[r2SCAN+rVV10] monoclinic AsNbS₅ (C2/m, No. 12): heat of formation = -0.59 eV/atom
[r2SCAN+U+rVV10] monoclinic Bi₂CoO₆Sn (P2₁/c, No. 14): calculated density = 8.69 g/cc, decomposition energy (negative if stable) = 18 meV per atom
[r2SCAN] trigonal C₆Si₂SnTi₉ (P3̄m1, No. 164): mean atomic volume = 12.5 Å³ per atom
[r2SCAN] rhombohedral MgS₃Zr (R3̄, No. 148): calculated density = 3.33 g/cc, decomposition energy (negative if stable) = 36 meV per atom, cohesive energy = 4.96 eV/atom
[r2SCAN] orthorhombic B₂CoMn₄Si (Amm2, No. 38): shear modulus G = 100 GPa, Young modulus = 245 GPa
[r2SCAN+rVV10] monoclinic Bi₂IrTe₅ (P2/m, No. 10): mean atomic volume = 31.2 Å³ per atom
[r2SCAN] orthorhombic AgO₅SmU (Pbca, No. 61) (remark: 4f levels left out): computed E_g^dir = 1.41 eV
[r2SCAN] orthorhombic O₆RuY₂Zn (Pbcm, No. 57) (remark: the magnetic order is undecided): max. atomic moment = 1.17 Bohr magnetons, saturation magnetization = 0.00 T, energy change from FM to the most stable non-FM ordering = 0.0 meV per magnetic atom
[r2SCAN+rVV10] trigonal HfPtSe₆Te (P3̄1c, No. 163): heat of formation = -0.59 eV/atom
[r2SCAN+U] rhombohedral O₂PdTi (R3̄m, No. 166): mean atomic volume = 12.2 Å³ per atom
[r2SCAN] orthorhombic Ga₃Ge₂Mn₅ (Cmcm, No. 63) (remark: the magnetic order is undecided): magnetic moment per atom = 0.00 Bohr magnetons per atom
[r2SCAN] hexagonal BiNbO₄ (bismuth orthoniobate) (P6₃, No. 173): magnetic moment per atom = 0.00 Bohr magnetons per atom
[r2SCAN] KVO3 (Pbcm): magnetic moment per atom = 0.00 Bohr magnetons per atom
[r2SCAN+U] tetragonal B₂BaCu₂O₆ (I4̄2m, No. 121): mean atomic volume = 13.7 Å³ per atom
[r2SCAN] ZnCo3N4 (P-43m) (remark: the magnetic order is undecided): magnetic moment per atom = 0.00 Bohr magnetons per atom
[r2SCAN+U+rVV10] trigonal FeMn₂O₆ (P3̄1m, No. 162): computed bandgap energy = 1.53 eV
[r2SCAN] tetragonal MnScTi₂ (P4/mmm, No. 123): calculated density = 4.38 g/cc, decomposition energy (negative if stable) = 14 meV per atom, cohesive energy = 4.20 eV/atom, electronic DOS g(E_F) = 0.38 per eV per atom
[r2SCAN+D4] TiHg2 (P6/mmm), (11-22) surface: surface energy per unit area = 0.96 J/m²
[r2SCAN+U] monoclinic AcCoO₃ (C2/c, No. 15): computed bandgap energy = 1.56 eV
[r2SCAN+U] tetragonal Ni₂O₄Zn (I4₁/a, No. 88): mean atomic volume = 9.8 Å³ per atom
[r2SCAN+U] tetragonal Ge₂O₆Ti (P4₂/mnm, No. 136): mean atomic volume = 9.7 Å³ per atom
[r2SCAN] tetragonal NbSe₈V (110) surface (P422, No. 89): surface energy per unit area = 0.00 J/m²
[r2SCAN] monoclinic Co₃La₂O₇ (P2₁, No. 4) (remark: the magnetic order is undecided): max. atomic moment = 2.58 Bohr magnetons, saturation magnetization = 0.00 T
[r2SCAN] triclinic FIr₂O₃ (P1̄, No. 2): mean atomic volume = 11.0 Å³ per atom
[r2SCAN+U] orthorhombic F₇FeNi₂ (C222₁, No. 20): heat of formation = -2.42 eV/atom
[r2SCAN] trigonal Al₃Pt₂V (P3̄m1, No. 164): mean atomic volume = 15.4 Å³ per atom
[r2SCAN+rVV10] trigonal BeC₂N₂S₂ (P3m1, No. 156): mean atomic volume = 14.5 Å³ per atom
[r2SCAN] VO(AsO4) (Cc), (010) surface: surface energy per unit area = 0.30 J/m²
[r2SCAN] BaSr3Pt5 (Amm2): mean atomic volume = 25.6 Å³ per atom
[HSE06+D3] monoclinic BiCo₂GaO₅ (P2₁/c, No. 14): heat of formation = -1.53 eV/atom
[r2SCAN] tetragonal B₂CaCo₂N (I4/mmm, No. 139): heat of formation = -0.61 eV/atom
[r2SCAN] low-temperature phase manganese bismuthide: self-consistent r2SCAN anisotropy field = 2.9 T, dimensionless magnetic hardness calculated self-consistently with r²SCAN = 1.24, upper bound on the magnetic energy product calculated self-consistently with r²SCAN = 180 kJ/m³, magnetization μ_0M (r2SCAN) = 0.95 T